According to scalar-relativistic ωB97M-V, the technetium–gold neutral-atom pair in isolation (lowest-lying state found, central collision (b = 0), energy in the centre-of-mass frame) (remark: not checked against measurements) has a r_min at 1000 eV of 0.736 Å and a r_min at 3000 eV of 0.539 Å.
According to scalar-relativistic MP2, the potassium–tantalum neutral-atom pair in isolation (lowest-lying state found, central collision (b = 0), energy in the centre-of-mass frame) (remark: not checked against measurements; lacks spin-orbit coupling, which matters here; less sure, as one determinant describes the pair poorly) has a r_min at 1 eV of 2.317 Å and a r_min at 3 eV of 2.006 Å.
According to scalar-relativistic LDA, the chlorine–copper neutral-atom pair in isolation (lowest-lying state found, central collision (b = 0), energy in the centre-of-mass frame) (remark: not checked against measurements) has a r_min at 1 eV of 1.488 Å, a r_min at 3 eV of 1.435 Å, a r_min at 10 eV of 1.311 Å, a r_min at 30 eV of 1.129 Å, a r_min at 100 eV of 0.889 Å and a r_min at 300 eV of 0.689 Å.
According to scalar-relativistic CCSD(T), an isolated pair of neutral S and Sc atoms (lowest electronic state found, head-on collision, by centre-of-mass energy) (remark: not checked against measurements) has a r_min at 3000 eV of 0.2951 Å.
According to scalar-relativistic MP2, the chromium–rhenium neutral-atom pair in isolation (lowest-lying state found, central collision (b = 0), energy in the centre-of-mass frame) (remark: not checked against measurements; lacks spin-orbit coupling, which matters here; far from CCSD(T), as second order isn't enough) has a r_min at 1 eV of 1.411 Å, a r_min at 3 eV of 1.392 Å, a r_min at 10 eV of 1.332 Å and a r_min at 30 eV of 1.220 Å.
At the scalar-relativistic LDA level, the hydrogen–strontium neutral-atom pair in isolation (lowest-lying state found, central collision (b = 0), energy in the centre-of-mass frame) (remark: not checked against measurements) shows a r_min at 1000 eV of 0.1772 Å and a r_min at 3000 eV of 0.0933 Å.
According to scalar-relativistic Hartree-Fock, the nitrogen–cadmium neutral-atom pair in isolation (lowest-lying state found, central collision (b = 0), energy in the centre-of-mass frame) (remark: not checked against measurements) has a r_min at 1000 eV of 0.4409 Å and a r_min at 3000 eV of 0.2835 Å.
According to scalar-relativistic Hartree-Fock, the yttrium–lanthanum neutral-atom pair in isolation (lowest-lying state found, central collision (b = 0), energy in the centre-of-mass frame) (remark: not checked against measurements) has a r_min at 3000 eV of 0.505 Å.